Simulation summary

Crystal; Symmetry; System; Theory; Remark; Result; observed
ordered K₀.₅Li₀.₅NbO₃; P1; Ti_Nb (3-fold site), 1 out of 6; GGA-PBE; doubtful; "computed largest energy gap near the Fermi level 3.884 eV; computed ε(lowest unoccupied) − ε(highest occupied) 0.000 eV"; -
ordered ZnS₀.₅Se₀.₅; P3m1; As_Se, +3% equibiaxial strain parallel to (0001), As doping level 25%; PBEsol+D3; -; "computed largest energy gap near the Fermi level 0.995 eV; computed ε(lowest unoccupied) − ε(highest occupied) 0.000 eV"; -
CuCd2GaS4; I-42m; -; r²SCAN; -; "computed largest energy gap near the Fermi level 0.983 eV; computed ε(lowest unoccupied) − ε(highest occupied) 0.983 eV"; -
BeZnO2; I-42d; -; HSE06@PBE; -; "computed largest energy gap near the Fermi level 4.460 eV; computed ε(lowest unoccupied) − ε(highest occupied) 4.460 eV"; -
AlN; F4̄3m; Ge_Al, 12.5% Ge-doped; r²SCAN; -; "computed largest energy gap near the Fermi level 3.809 eV; computed ε(lowest unoccupied) − ε(highest occupied) 0.000 eV"; undoped AlN (zincblende, F-43m): band gap 5.34 eV
HfSn3O8; P2/m; N substituting for O (site 3 of 4), 12.5% N; HSE06@PBE; -; "computed largest energy gap near the Fermi level 2.154 eV; computed ε(lowest unoccupied) − ε(highest occupied) 2.154 eV; total spin magnetic moment of the cell 1 μ_B; largest local spin magnetic moment μ_spin 0.310 μ_B"; -
ordered In₀.₅Ga₀.₅S₀.₁₂₅Se₀.₈₇₅; P3m1; Zn_In (site 2 of 4), 8.33% Zn-doped; DFT-LDA; -; "computed largest energy gap near the Fermi level 0.285 eV; computed ε(lowest unoccupied) − ε(highest occupied) 0.000 eV"; -
ordered GeS₀.₂₅Se₀.₅Te₀.₂₅; Pm; I_Te, 1 out of 4; rVV10; -; "computed largest energy gap near the Fermi level 0.579 eV; computed ε(lowest unoccupied) − ε(highest occupied) 0.000 eV"; -